Simulation summary

With r2SCAN+rVV10, we obtain for the reaction HfBr2* + F* + HBr(g) → HfBr3* + HF(g) at a top Hf atom (originally bonded to 6 F) on amorphous HfF$_{4}$ (1.39 nm² surface cell) (remark: not checked against measurements; a state may be metastable; one site of one small amorphous model) a reaction energy of the ligand's uptake of 0.46 eV.
Calculations on the reaction Al* + F* + H(Me2amd)(g) → Al(Me2amd)* + HF(g) (Me2amd = N,N'-dimethylacetamidinate) at a top Al atom (originally bonded to 3 O and 3 F) on fluorinated α-Al2O3(0001), with 15.3 F per nm² (1.37 nm² cell) with rev-vdW-DF2//r2SCAN+rVV10 (remark: not checked against measurements) yield a reaction energy of the ligand's uptake of 1.89 eV.
Calculations on the reaction Zr(OCH3)3* + F* + CH3OH(g) → Zr(OCH3)4* + HF(g) at a top Zr atom (originally bonded to already come out onto the surface, 6.4 Å from its site, and has 6 F) on F-terminated m-ZrO$_{2}$($\bar{1}$11) (18.0 F nm⁻²) (restructured surface, 1.33 nm² supercell) with r2SCAN+rVV10 (remark: not checked against measurements; includes a rearrangement of the surface; the surface has many rebuilt forms, and lower ones may exist; the surface is metastable, as it has a lower form) yield a reaction energy of the ligand's uptake of 0.35 eV.
Calculations on the reaction La* + F* + H2(g) → LaH* + HF(g) at a top La atom (originally bonded to 9 F) on LaF$_{3}$(0001) (1.33 nm² surface cell) with r2SCAN+rVV10 (remark: not checked against measurements) yield a reaction energy of the ligand's uptake of 2.30 eV.
With HSE06-D3(BJ)//r2SCAN+rVV10, we obtain for the reaction Al(NH2)2* + F* + NH3(g) → Al(NH2)3* + HF(g) at a top Al atom (originally bonded to 5 F) on 5-coordinate surface site on α-AlF$_{3}$(01$\bar{1}$2) (1.92 nm² surface cell) (remark: not checked against measurements; a state may be metastable) a reaction energy of the ligand's uptake of 1.29 eV.
With ωB97M-V//r2SCAN+rVV10, we obtain for the reaction Si* + F* + Al(CH3)3(g) → Si(CH3)* + AlF(CH3)2(g) at a top Si atom (originally bonded to 3 O and 1 F) on α-cristobalite SiO$_{2}$(101) with 4.9 × 10¹⁴ F atoms per cm² (1.63 nm² surface cell) (remark: not checked against measurements) a reaction energy of the ligand's uptake of -0.77 eV.
Calculations on the reaction Co* + NH3(g) → Co(NH3)* at a top Co atom (originally bonded to 5 Cl) on CoCl$_{2}$(10$\bar{1}$4) (1.49 nm² surface cell) with RPBE//r2SCAN+rVV10 (remark: not checked against measurements) yield a reaction energy of the ligand's uptake of -0.61 eV.
With rev-vdW-DF2//r2SCAN+rVV10, we obtain for the reaction Zr(CO)* + CO(g) → Zr(CO)2* at a top Zr atom (originally bonded to 6 F) on β-ZrF$_{4}$ ($\bar{1}$11) surface (1.80 nm² surface cell) (remark: not checked against measurements; a state may be metastable) a reaction energy of the ligand's uptake of -0.01 eV.
Calculations on the reaction ZnCl2* + THF(g) → ZnCl2(THF)* at a top Zn atom (originally bonded to 3 O) on clean w-ZnO(10$\bar{1}$0) (1.34 nm² surface cell) with rev-vdW-DF2//r2SCAN+rVV10 (remark: not checked against measurements; a state may be metastable) yield a reaction energy of the ligand's uptake of -0.87 eV.
Calculations on the reaction Hf(OCH3)2* + F* + Si(CH3)3(OCH3)(g) → Hf(OCH3)3* + SiF(CH3)3(g) at a top Hf atom (originally bonded to 6 F) on HfF4(100) (1.52 nm² cell) with ωB97M-V//r2SCAN+rVV10 (remark: not checked against measurements; a state may be metastable) yield a reaction energy of the ligand's uptake of -0.14 eV.
Calculations on the reaction Hf(HCOO)* + HCOOH(g) → Hf(HCOO)2* + H* (on O) at a top Hf atom (originally bonded to 5 O) on clean amorphous HfO$_{2}$ surface (1.19 nm² surface cell) with rev-vdW-DF2//r2SCAN+rVV10 (remark: not checked against measurements; a state may be metastable; one patch of a glass that a learned potential made) yield a reaction energy of the ligand's uptake of -1.54 eV.
With RPBE//r2SCAN+rVV10, we obtain for the reaction Sn* + TMEDA(g) → Sn(TMEDA)* (TMEDA = tetramethylethylenediamine) at a top Sn atom (originally bonded to 6 F) on SnF4(001) (1.65 nm² cell) (remark: not checked against measurements) a reaction energy of the ligand's uptake of -0.93 eV.
With rev-vdW-DF2//r2SCAN+rVV10, we obtain for the reaction Ga(hfac)2* + F* + Hhfac(g) → Ga(hfac)3* + HF(g) at a top Ga atom (originally bonded to 5 F) on GaF$_{3}$(01$\bar{1}$2) surface at its five-coordinated site (2.01 nm² surface cell) (remark: not checked against measurements; a state may be metastable; crowded by its periodic images) a reaction energy of the ligand's uptake of 0.78 eV.
With RPBE//r2SCAN+rVV10, we obtain for the reaction Mg* + PEt3(g) → Mg(PEt3)* at a top Mg atom (originally bonded to 5 Cl) on MgCl$_{2}$(10$\bar{1}$4) (1.56 nm² surface cell) (remark: not checked against measurements) a reaction energy of the ligand's uptake of -0.33 eV.
With rev-vdW-DF2//r2SCAN+rVV10, we obtain for the reaction Ni(acac)* + Cl* + Hacac(g) → Ni(acac)2* + HCl(g) at a top Ni atom (originally bonded to 5 Cl) on NiCl$_{2}$(10$\bar{1}$4) (1.44 nm² surface cell) (remark: not checked against measurements; its electronic state is in doubt) a reaction energy of the ligand's uptake of 0.41 eV.
With r2SCAN+rVV10, we obtain for the reaction Ga* + CH3CN(g) → Ga(CH3CN)* at a top Ga atom (originally bonded to 3 F and 2 O) on surface-fluorinated β-Ga$_{2}$O$_{3}$(010), 11.6 F nm⁻² (1.37 nm² surface cell) (remark: not checked against measurements; the surface is metastable, as it has a lower form) a reaction energy of the ligand's uptake of -1.55 eV.
With r2SCAN+rVV10, we obtain for the reaction Ti(CH3)3* + F* + CH4(g) → Ti(CH3)4* + HF(g) at a top Ti atom (originally bonded to 4 O and 2 F) on anatase TiO$_{2}$(101) fluorinated to 10.3 F per nm² (1.16 nm² surface cell) (remark: not checked against measurements; a state may be metastable) a reaction energy of the ligand's uptake of 2.58 eV.
With RPBE//r2SCAN+rVV10, we obtain for the reaction Cd* + F* + CH4(g) → Cd(CH3)* + HF(g) at a top Cd atom (originally bonded to 7 F) on CdF$_{2}$(111) (1.50 nm² surface cell) (remark: not checked against measurements; a state may be metastable) a reaction energy of the ligand's uptake of 2.04 eV.